Computed values

Al$_{5}$LaNi$_{2}$ (#71), Zn dopant on a Ni site, 1 in 8 by LDA => electronic density of states near the Fermi level (within about 0.4 eV) 0.341 states/eV per atom
L10 IrV (#123), Al dopant on a vanadium site, 1 in 16 by HSEsol => electronic density of states near the Fermi level (within about 0.4 eV) 0.680 states/eV per atom
GeNiPt$_{5}$Si$_{2}$ (#38), (010) surface, 11.5 Å film by r²SCAN+rVV10 (remark: doubtful: it includes the strain energy of another functional's geometry) => surface energy γ 1.9 J/m²
Ge$_{3}$Ti$_{4}$W (#140), (101) surface, 11.3 Å film by r2SCAN => work function 3.9 eV
Ru2B3 (P63/mmc), Cr substituting for Ru, 1 in 16 by LDA (remark: doubtful: it includes the strain energy of another functional's geometry) => substitution energy 0.0 eV
CoPRh (#129), neutral P-on-Co antisite defect, 24-atom cell by r2SCAN => average outward breathing displacement of the defect's nearest neighbours -0.002 Å, largest displacement magnitude among host-lattice atoms 0.211 Å
CaMg4La5 (P4/mmm), (110) surface, 8.3 Å film by HSE06 => calculated band gap 0.0 eV
Cr$_{4}$V$_{5}$ (#139), (110) surface, 12.3 Å film by LDA => electronic density of states near the Fermi level (within about 0.2 eV) 1.054 states/eV per atom
MgZr$_{3}$ (#166), (10$\bar{1}$0) surface, 9.1 Å film by r2SCAN => surface energy γ 1.5 J/m²
AlHfNbO$_{6}$ (#102), (100) surface, 7.0 Å film by GW (G0W0@r²SCAN) => calculated direct gap E$_{g}$,dir 5.288 eV
Co$_{4}$MgZr (#216), Al dopant on a Mg site, 1 in 4 by r²SCAN+rVV10 (remark: doubtful: it includes the strain energy of another functional's geometry) => substitution energy -0.8 eV
CoMo$_{3}$Ta$_{6}$W$_{2}$ (#71) by PBEsol => formation energy -0.1 eV per atom
Al$_{2}$In$_{3}$P$_{3}$Sb$_{2}$ (#8) by PET-MAD-S 1.6 (machine-learned potential) => mean atomic volume 27 Å³ per atom
CaLa$_{2}$NSn (#123), neutral La vacancy defect, 30-atom cell by r²SCAN-L => electronic density of states near the Fermi level (within about 0.4 eV) 0.363 states/eV per atom
MgLa4Ru (F-43m), Fe substituting for Ru, 1 in 4 by PET-OMat-S (machine-learned potential) => substitution energy 1.2 eV
Cu$_{5}$Ni$_{6}$Ta (#10) by r2SCAN => formation energy 0.0 eV per atom
L21 AlNbRu$_{2}$, Ca dopant on a Nb site, 1 in 8 by AM05 => electronic density of states near the Fermi level (within about 0.4 eV) 0.511 states/eV per atom
CuFeO$_{3}$SSr$_{2}$ (#129), (100) surface, 7.7 Å film by PBEsol+DMFT => largest local d moment surviving at long times in the paramagnet 4.699 Bohr magnetons, maximum short-time (τ = 0) d-shell moment 4.727 Bohr magnetons
AlBa$_{2}$O$_{6}$Ru (#166) by r2SCAN (remark: not the ground state) => a-axis lattice constant 5.691 Å, cell parameter along the c axis 27.97 Å
B$_{2}$MoNi (#11), (110) surface, 11.6 Å film by MACE-MPA-0 (machine-learned potential) => surface energy γ 2.8 J/m²
Pt$_{8}$Ta (#139), (110) surface, 11.8 Å film by PBEsol => surface energy γ 2.1 J/m²
AlAsGa$_{5}$Sb$_{5}$ (#6), neutral F in an interstitial position, 24-atom cell by PBEsol (remark: doubtful: the moment doesn't fit the electron count, so bands are partly filled on this k-mesh) => net spin magnetization integrated over the cell 0.630 Bohr magnetons, largest on-site spin moment 0.104 Bohr magnetons
BeCu$_{2}$GeTe$_{4}$ (#82), neutral F in an interstitial position, 40-atom cell, from the pure elements by optPBE-vdW (remark: doubtful: it includes the strain energy of another functional's geometry) => formation energy -2.7 eV
Al$_{4}$Ir$_{2}$NiRu (#99), neutral Ru-on-Ir antisite defect (14-fold site), 32-atom cell by HISS => electronic density of states near the Fermi level (within about 0.4 eV) 0.158 states/eV per atom